DFT results

| Crystal | System | Theory | Remark | Mean initial-state chemical shift in O 1s binding energy with respect to the same sites in the defect-free host [eV] |
|---|---|---|---|---|
| a-InGaZnO₄ | 14 non-hydroxyl O atoms (those within 4 Å of the defect) at interstitial H (charge -1; as a hydroxyl; nearest metals Ga at 2.4 Å, Zn at 2.6 Å, In at 2.8 Å, Ga at 3.1 Å and Zn at 3.3 Å) | r²SCAN | not checked against measurements; a learned potential made the glass; metals trap two of the electrons, and in HSE06 such forms are almost never as stable as charge +1; includes a lasting rearrangement of the glass; without the cell's charged background, about 0.2 eV higher per unit of positive charge | -0.06 |